gaseous Ru(C2H4)(CO)2, name: dicarbonyl(ethylene)ruthenium
functional: G0W0@ωB97X-D3(BJ)//ωB97X-D3(BJ)
remark: not checked against measurements
binding energy of occupied level 1 (counted from the highest, with levels of like energy grouped): 8.2 eV
binding energy of occupied level 2 (counted from the highest, with levels of like energy grouped): 9.0 eV
binding energy of occupied level 3 (counted from the highest, with levels of like energy grouped): 9.6 eV
binding energy of occupied level 4 (counted from the highest, with levels of like energy grouped): 10.8 eV
binding energy of occupied level 5 (counted from the highest, with levels of like energy grouped): 13.0 eV
binding energy of occupied level 6 (counted from the highest, with levels of like energy grouped): 14.5 eV

gaseous HfBr(NMe2), name: bromo(dimethylamido)hafnium
functional: G0W0@ωB97X-D3(BJ)//ωB97X-D3(BJ)
remark: not checked against measurements; the spin-orbit correction may lower a closed shell slightly too much
binding energy of occupied level 1 (counted from the highest, with levels of like energy grouped): 6.7 eV
binding energy of occupied level 2 (counted from the highest, with levels of like energy grouped): 9.3 eV
binding energy of occupied level 3 (counted from the highest, with levels of like energy grouped): 10.6 eV
binding energy of occupied level 4 (counted from the highest, with levels of like energy grouped): 10.7 eV
binding energy of occupied level 5 (counted from the highest, with levels of like energy grouped): 11.5 eV
binding energy of occupied level 6 (counted from the highest, with levels of like energy grouped): 12.3 eV

gaseous Ru(allyl)Br(CO)3, name: (allyl)bromotricarbonylruthenium
functional: G0W0@ωB97X-D3(BJ)//ωB97X-D3(BJ)
remark: not checked against measurements
binding energy of occupied level 1 (counted from the highest, with levels of like energy grouped): 9.0 eV
binding energy of occupied level 2 (counted from the highest, with levels of like energy grouped): 9.8 eV
binding energy of occupied level 3 (counted from the highest, with levels of like energy grouped): 9.9 eV
binding energy of occupied level 4 (counted from the highest, with levels of like energy grouped): 10.0 eV
binding energy of occupied level 5 (counted from the highest, with levels of like energy grouped): 10.7 eV
binding energy of occupied level 6 (counted from the highest, with levels of like energy grouped): 12.0 eV

gaseous SiH3(hfac), name: (hexafluoroacetylacetonato)silane
functional: G0W0@ωB97X-D3(BJ)//ωB97X-D3(BJ)
binding energy of occupied level 1 (counted from the highest, with levels of like energy grouped): 10.7 eV
binding energy of occupied level 2 (counted from the highest, with levels of like energy grouped): 11.2 eV
binding energy of occupied level 3 (counted from the highest, with levels of like energy grouped): 12.3 eV
binding energy of occupied level 4 (counted from the highest, with levels of like energy grouped): 13.2 eV
binding energy of occupied level 5 (counted from the highest, with levels of like energy grouped): 13.8 eV
binding energy of occupied level 6 (counted from the highest, with levels of like energy grouped): 14.9 eV